DFT results

compound; space group; system; theory; remark; result
Sn2 V1; P6422; (11-20)-oriented surface, 11.3 Å thick film; PBEsol; doubtful; "mean NN distance 2.795 Å; vertical distance between the film's topmost and bottommost nuclei 10.73 Å; minimum nearest-neighbour distance 2.689 Å"
Cu2 Pd1 Sn2; P-6m2; (11-20)-oriented surface, 6.6 Å thick film; r2SCAN; -; "mean NN distance 2.604 Å; vertical distance between the film's topmost and bottommost nuclei 5.172 Å; minimum nearest-neighbour distance 2.541 Å"
Pd2 Si1 Yb1; -; (010)-oriented slab, thickness ≈ 10 Å, Ag substituted for the outermost Pd; PBEsol; -; "mean NN distance 2.551 Å; vertical distance between the top and bottom atoms 9.773 Å; nearest-neighbour distance from a substitution site to the rest of the slab 2.504 Å"
PdGaO2; R-3m; (11-20) surface, 8.8 Å film; r2SCAN; -; "mean NN distance 1.935 Å; vertical distance between the film's topmost and bottommost nuclei 7.416 Å; minimum nearest-neighbour distance 1.829 Å"
Pt5Cu2Ga; Pbam; (100) surface, 10.7 Å film; r2SCAN; -; "mean NN distance 2.565 Å; vertical distance between the film's topmost and bottommost nuclei 9.860 Å; minimum nearest-neighbour distance 2.468 Å"
Re1 Se4 Zr1; C2/m; 2D sheet, thickness 1 layer; r²SCAN+rVV10; -; "mean NN distance 2.559 Å; vertical distance between the top and bottom atoms 3.611 Å; a 6.943 Å; b lattice parameter 12.17 Å"
Hf3 S8 Te2 Zr2; Cm; 2D sheet, 2 layers thick; HSE06+D3; -; "mean NN distance 2.572 Å; vertical distance between the top and bottom atoms 10.45 Å; mean interlayer distance 6.385 Å"
KPrTe4; P4/nbm; (100) surface, 10.2 Å film; PBEsol; -; "mean NN distance 2.994 Å; vertical distance between the film's topmost and bottommost nuclei 8.702 Å; minimum nearest-neighbour distance 2.800 Å"
Mo1 Ta2 W2; R-3m; (0001)-oriented surface, 13.7 Å thick film; r2SCAN; -; "mean NN distance 2.673 Å; vertical distance between the film's topmost and bottommost nuclei 12.51 Å; minimum nearest-neighbour distance 2.581 Å"
calcium metavanadate; C2/c; (010)-oriented surface, 9.8 Å thick film; HSE06; -; "mean NN distance 1.724 Å; vertical distance between the film's topmost and bottommost nuclei 9.778 Å; minimum nearest-neighbour distance 1.566 Å"
Fe2 Mn5 Ni3; P4/mmm; (110)-oriented surface, 8.0 Å thick film; PBEsol; doubtful; "mean NN distance 2.379 Å; vertical distance between the film's topmost and bottommost nuclei 6.358 Å; minimum nearest-neighbour distance 2.276 Å"
Ca3 La4; -; (101)-oriented slab, approximately 11 Å thick, {771} in cubic notation, with lithium replacing the outermost calcium; PBEsol; -; "mean NN distance 3.486 Å; vertical distance between the top and bottom atoms 9.929 Å; nearest-neighbour distance from a substitution site to the rest of the slab 3.455 Å"